Simulation summary

| Formula | Space group | Theory | Volume [Å³ per atom] |
|---|---|---|---|
| HfWS5 | I4mm | WC | 34.2 |